Simulation summary

1. hexagonal gallium mononitride, point defect Ag_Ga, charge 0, spin 1, about Cs symmetry, nucleus: Ga with 4 N at 1.92 to 1.95 Å, 3.85 Å from the atom with the most spin, mean of 2 alike: r2SCAN on HSE06 geometries (remark: the isotropic part lacks core polarization; in a test radical the isotropic part was over 25% off the all-electron value) isotropic hf interaction constant a of ⁶⁹Ga -12.1 MHz, Ga-69 dipolar hyperfine constant A_dip (A∥ = A_iso + 2A_dip) 1.20 MHz